{"formula": "pristine surface of amorphous Al2O3", "case": "Zn atom (bonded to 2 C, and to O and Al of the surface) of intact adsorbed ZnEt2, coverage 0.90 per nm²", "xc": "r2SCAN+rVV10", "remark": "one small patch, and a learned potential made the glass; at best metastable, as a reacted form is lower; a bond of the surface opens", "shortest Zn–C bond length [angstrom]": 1.98, "longest Zn–C bond [angstrom]": 2.16, "Zn–O bond length to the surface [angstrom]": 2.07, "Zn–Al bond length to the surface [angstrom]": 2.74, "height above the topmost non-hydrogen atom of the adsorbate-free surface [angstrom]": 0.9}